Within PBEsol on HSE06 geometries, W<sub>In</sub>-Zn<sub>Ga</sub> in IGZO [P2/m] (charge 0, S = 1, In site, O coordination number 6, mean O distance 2.19 Å, approx. Cs symmetry, Ga and Zn row-ordered) (remark: sensitive to the k-mesh) is found to have a spin population summed over all Ga atoms of 0.02 electrons, a spin population summed over all In atoms of 0.14 electrons, a spin population summed over all O atoms of 0.52 electrons, a spin population summed over all W atoms of 1.30 electrons and a spin population summed over all Zn atoms of 0.02 electrons.
Li on Ga's site next to Zr on Ga's site in beta-Ga2O3 [C2/m] (charge +1, spin 1, on the Ga site with 4 O at a mean 1.84 Å and the Ga site with 6 O at a mean 2.00 Å, about C1 symmetry) was studied in PBEsol on HSE06 geometries, where its spin population summed over all Ga atoms equals -0.03 electrons, its spin population summed over all Li atoms equals -0.01 electrons, its spin population summed over all O atoms equals 2.04 electrons and its spin population summed over all Zr atoms equals 0.00 electrons.
Sc<sub>Ga</sub>-N<sub>i</sub> in gallium nitride (defect charge 0, electron spin 1/2, point symmetry ~C1) was studied in DD-PBE0 on HSE06 geometries, where its spin population summed over all Ga atoms equals 0.07 electrons, its spin population summed over all N atoms equals 0.93 electrons and its spin population summed over all Sc atoms equals 0.00 electrons.